Computed values

- Ca3Ga3SbSi2O14 in P321: r2SCAN field gradient Vzz (Si) -2.84 ×10²¹ V/m², field gradient's asymmetry (Si) 0.00
- KCdNpBr₆ in #163: r2SCAN+U field gradient Vzz (K) -0.22 ×10²¹ V/m², field gradient's asymmetry (K) 0.41, quadrupole coupling size (K) 0.319 MHz, highest NQR line (K) 0.164 MHz, field gradient Vzz (Cd) -0.45 ×10²¹ V/m², field gradient's asymmetry (Cd) 0.83
- CeCuTeS in #14: r2SCAN field gradient Vzz (Cu) -1.74 ×10²¹ V/m², field gradient's asymmetry (Cu) 0.37, quadrupole coupling size (Cu) 9.28 MHz, highest NQR line (Cu) 4.75 MHz, field gradient Vzz (Te) 22.0 ×10²¹ V/m², field gradient's asymmetry (Te) 0.58
- CaPb₅Te₆ in #12: r2SCAN+rVV10 field gradient Vzz (Ca) 0.047 ×10²¹ V/m², field gradient's asymmetry (Ca) 0.04, quadrupole coupling size (Ca) 0.046 MHz, highest NQR line (Ca) 0.010 MHz
- Y2SnTe in P4/mmm: r2SCAN+rVV10 field gradient Vzz (Sn) -1.57 ×10²¹ V/m², field gradient's asymmetry (Sn) 0.00, field gradient Vzz (Te) -5.09 ×10²¹ V/m², field gradient's asymmetry (Te) 0.00
- Ba₆Re₂ON₆ in #148: r2SCAN field gradient Vzz (Ba) 7.11 ×10²¹ V/m², field gradient's asymmetry (Ba) 0.88, quadrupole coupling size (Ba) 40.6 MHz, highest NQR line (Ba) 22.8 MHz, field gradient Vzz (Re) 72.8 ×10²¹ V/m², field gradient's asymmetry (Re) 0.00
- Pd₆SiBi₂ in #71: r2SCAN field gradient Vzz (Si) 1.43 ×10²¹ V/m², field gradient's asymmetry (Si) 0.71, field gradient Vzz (Bi) 27.3 ×10²¹ V/m², field gradient's asymmetry (Bi) 0.95, quadrupole coupling size (Bi) 279 MHz, highest NQR line (Bi) 42.9 MHz
- La₆Pt₁₃In₄ in #229: r2SCAN field gradient Vzz (La) 8.30 ×10²¹ V/m², field gradient's asymmetry (La) 0.00, quadrupole coupling size (La) 41.3 MHz, highest NQR line (La) 8.86 MHz, field gradient Vzz (In) 21.8 ×10²¹ V/m², field gradient's asymmetry (In) 0.00